First-principles data

The (001) surface of TaNb4 (space group I4/m) (6.5 Å film) was studied in HSE06 hybrid DFT, where its vacuum work function equals 3.50 eV. An In-for-Ag substitution (InAg) in Ag2O3 (space group Fdd2) (dopant: In, 8.33%) was studied in MGGAC, where its computed largest spacing between adjacent energy levels near the Fermi level equals 0.843 eV and its computed energy of the lowest unoccupied state relative to the highest occupied state equals 0.843 eV. a ZnBeS2(110) slab (space group I-42d) (5.4 Å thin film) was studied in HSE06 hybrid DFT, where its nearest-neighbor distance averaged over all atoms equals 2.097 Å, its height difference between the highest and lowest nuclei in the film equals 4.083 Å and its smallest interatomic separation equals 2.004 Å. Within HSE06 hybrid DFT, Bi2CuCs5 (space group R-3m) is found to have a volume per atom of 47.7 Å3/atom.